{"formula": "NiPdGe2", "sg": "P2_1/m, No. 11", "case": "-3.6% uniaxial deformation along [001]", "xc": "PET-MAD-S 1.6 (machine-learned potential)", "E_strained − E_unstrained [meV/atom]": 6.569, "uniaxial stress σ (positive in tension) [GPa]": -3.746}
{"formula": "delta-AuSn", "sg": "P63/mmc", "case": "-2% biaxial strain in the (0001) plane", "xc": "HSE06", "remark": "doubtful", "E_strained − E_unstrained [meV/atom]": 9.462}
{"formula": "Ga3Al2As5", "sg": "I-4m2", "case": "+2% biaxial strain in the (001) plane", "xc": "r²SCAN", "E_strained − E_unstrained [meV/atom]": 6.539, "average of the two in-plane principal stresses (tension taken as positive) [GPa]": 2.289}
{"formula": "antiperovskite SnCa3O", "case": "-0.75% uniaxial deformation along [111]", "xc": "r²SCAN", "E_strained − E_unstrained [meV/atom]": 0.586, "uniaxial stress σ (positive in tension) [GPa]": -0.971}
{"formula": "Mg6SnO8", "sg": "Fm-3m", "case": "+1.5% biaxial strain in the (001) plane", "xc": "rigid-ion Morse (force field)", "E_strained − E_unstrained [meV/atom]": 3.137, "average of the two in-plane principal stresses (tension taken as positive) [GPa]": 3.041}
{"formula": "Ta2HfC", "sg": "Cmmm, No. 65", "case": "+3% uniaxial deformation along [100]", "xc": "PET-MAD-S 1.6 (machine-learned potential)", "E_strained − E_unstrained [meV/atom]": 10.89, "uniaxial stress σ (positive in tension) [GPa]": 7.187}
{"formula": "PtIrGe2Si2", "sg": "R-3m, No. 166", "case": "-1.2% (0001) biaxial strain", "xc": "GGA-PBEsol", "remark": "doubtful", "E_strained − E_unstrained [meV/atom]": 3.050}
{"formula": "SnWSr4O8", "sg": "P4/mmm, No. 123", "case": "uniaxially strained by +4.5% along [100], zero transverse strain", "xc": "MACE-MPA-0 (machine-learned potential)", "E_strained − E_unstrained [meV/atom]": 16.69, "uniaxial stress σ (positive in tension) [GPa]": 7.181}
{"formula": "Al6Cu2MoNb3", "sg": "P3m1, No. 156", "case": "strained +4.5% in shear between [11-20] and [0001]", "xc": "SevenNet-0 (machine-learned potential)", "E_strained − E_unstrained [meV/atom]": 3.839, "σ_shear [GPa]": 1.821}
{"formula": "VInCd2As4", "sg": "I-4, No. 82", "case": "+1.5% (001) biaxial strain", "xc": "HSE03", "E_strained − E_unstrained [meV/atom]": 2.238, "average of the two in-plane principal stresses (tension taken as positive) [GPa]": 0.906}
{"formula": "SiN2", "sg": "Pa-3, No. 205", "case": "(001) biaxial strain, ε∥ = +2.4%, ε⊥ = 0", "xc": "PET-OMAD-S+D3(BJ) (machine-learned potential)", "E_strained − E_unstrained [meV/atom]": 21.47, "average of the two in-plane principal stresses (tension taken as positive) [GPa]": 18.30}
{"formula": "TaTiSi4", "sg": "P2/c", "case": "+0.75% biaxial strain in the (100) plane", "xc": "PET-OMat-S (machine-learned potential)", "E_strained − E_unstrained [meV/atom]": 1.722, "average of the two in-plane principal stresses (tension taken as positive) [GPa]": 2.531}
{"formula": "Pt2Al", "sg": "Pnma", "case": "+1.5% biaxial strain in the (100) plane", "xc": "MEAM (force field)", "E_strained − E_unstrained [meV/atom]": 6.975, "average of the two in-plane principal stresses (tension taken as positive) [GPa]": 5.140}
{"formula": "Al6InP7", "sg": "R3m, No. 160", "case": "+1% uniaxial deformation along [11-20]", "xc": "SevenNet-l3i5 (machine-learned potential)", "E_strained − E_unstrained [meV/atom]": 0.700, "uniaxial stress σ (positive in tension) [GPa]": 1.042}
{"formula": "Co4TiZr3Ge4", "sg": "Pm, No. 6", "case": "+0.8% uniaxial deformation along [100]", "xc": "MACE-MPA-0 (machine-learned potential)", "E_strained − E_unstrained [meV/atom]": 0.529, "uniaxial stress σ (positive in tension) [GPa]": 1.363}
{"formula": "Na2CrO4", "sg": "R-3", "case": "-1% biaxial strain in the (0001) plane", "xc": "GGA-PBEsol", "E_strained − E_unstrained [meV/atom]": 0.634, "average of the two in-plane principal stresses (tension taken as positive) [GPa]": -0.674}
{"formula": "Fe2Si", "sg": "P-3m1, No. 164", "case": "+0.8% uniaxial deformation along [0001]", "xc": "LDA", "E_strained − E_unstrained [meV/atom]": 0.868, "uniaxial stress σ (positive in tension) [GPa]": 3.221}
{"formula": "tetragonal Mo2B", "sg": "I4/mcm, No. 140", "case": "-0.5% (001) biaxial strain", "xc": "PET-OMat-S (machine-learned potential)", "E_strained − E_unstrained [meV/atom]": 0.734, "average of the two in-plane principal stresses (tension taken as positive) [GPa]": -1.988}
{"formula": "Mn3Sn2", "sg": "Pnma", "case": "+5.4% shear strain between [100] and [010]", "xc": "r²SCAN", "remark": "doubtful", "E_strained − E_unstrained [meV/atom]": 10.05, "σ_shear [GPa]": 3.201}
{"formula": "Nb2SrO6", "sg": "P-31m, No. 162", "case": "(0001) biaxial strain, ε∥ = -2.4%, ε⊥ = 0", "xc": "SevenNet-0 (machine-learned potential)", "E_strained − E_unstrained [meV/atom]": 15.81, "average of the two in-plane principal stresses (tension taken as positive) [GPa]": -7.375}
{"formula": "Sn4Ge4SeSTe6", "sg": "Pm, No. 6", "case": "+1% (001) biaxial strain", "xc": "PET-OMAD-S (machine-learned potential)", "E_strained − E_unstrained [meV/atom]": 0.951, "average of the two in-plane principal stresses (tension taken as positive) [GPa]": 0.545}
{"formula": "C2H4O2SSe", "sg": "Pc, No. 7", "case": "-3% uniaxial deformation along [010]", "xc": "r2SCAN+D3(BJ)", "E_strained − E_unstrained [meV/atom]": 0.744, "uniaxial stress σ (positive in tension) [GPa]": -0.689}
{"formula": "Ni2FeTe4", "sg": "C2/m, No. 12", "case": "(100) biaxial strain, ε∥ = +1%, ε⊥ = 0", "xc": "PET-OMat-S (machine-learned potential)", "E_strained − E_unstrained [meV/atom]": 1.930, "average of the two in-plane principal stresses (tension taken as positive) [GPa]": 1.419}
{"formula": "Al5InAs3P3", "sg": "P3m1, No. 156", "case": "uniaxially strained by -2.25% along [11-20], zero transverse strain", "xc": "GGA-PBEsol", "E_strained − E_unstrained [meV/atom]": 5.016, "uniaxial stress σ (positive in tension) [GPa]": -3.202}
{"formula": "AlIn6P5Sb2", "sg": "R3m, No. 160", "case": "(0001) biaxial strain, ε∥ = +2.4%, ε⊥ = 0", "xc": "MACE-MPA-0+D3(BJ) (machine-learned potential)", "E_strained − E_unstrained [meV/atom]": 13.29, "average of the two in-plane principal stresses (tension taken as positive) [GPa]": 3.089}
{"formula": "Mo2ZnMgO8", "sg": "P2, No. 3", "case": "strained +1.5% in shear between [010] and [001]", "xc": "GGA-PBEsol", "E_strained − E_unstrained [meV/atom]": 0.404, "σ_shear [GPa]": 0.813}
{"formula": "HgMgS2", "sg": "Cm, No. 8", "case": "-2% (001) biaxial strain", "xc": "r²SCAN", "E_strained − E_unstrained [meV/atom]": 4.051, "average of the two in-plane principal stresses (tension taken as positive) [GPa]": -1.324}
{"formula": "AlPt7", "sg": "Fm-3m, No. 225", "case": "+2% uniaxial deformation along [111]", "xc": "GGA-PBEsol", "E_strained − E_unstrained [meV/atom]": 4.266, "uniaxial stress σ (positive in tension) [GPa]": 4.725}
{"formula": "Zn4HgS3Se2", "sg": "Imm2, No. 44", "case": "-1.2% (100) biaxial strain", "xc": "Stillinger-Weber (force field)", "E_strained − E_unstrained [meV/atom]": 2.425, "average of the two in-plane principal stresses (tension taken as positive) [GPa]": -1.477}
{"formula": "1T-HfSe2", "case": "strained +2.25% in shear between [11-20] and [1-100]", "xc": "r2SCAN+D3(BJ)", "E_strained − E_unstrained [meV/atom]": 2.041, "σ_shear [GPa]": 1.159}
{"formula": "face-centered cubic Ru", "case": "+0.5% (111) biaxial strain", "xc": "GFN1-xTB (tight binding)", "E_strained − E_unstrained [meV/atom]": 1.471, "average of the two in-plane principal stresses (tension taken as positive) [GPa]": 2.542}
{"formula": "graphite (C)", "sg": "P6_3/mmc, No. 194", "case": "-0.75% uniaxial deformation along [1-100]", "xc": "r2SCAN+rVV10", "E_strained − E_unstrained [meV/atom]": 1.729, "uniaxial stress σ (positive in tension) [GPa]": -8.243}